a photodiode's simulation (drift-diffusion, with HSE06's gap and carriers and r2SCAN+rVV10's spectrum) run on BiInSe₃ (space group #160) finished: PD bandwidth = 3.07 GHz, bandwidth-efficiency product = 2.74 GHz, saturation photocurrent density = 992.0 A/cm², quantum efficiency η at λ = 980 nm = 89 %
r2SCAN+rVV10 run on NOF₃ (nitrogen oxide trifluoride) (space group #9) finished: D_calc = 2.34 g/cm^3, formation energy with respect to competing phases = -134 meV/atom, cohesive energy per atom = 2.64 eV atom⁻¹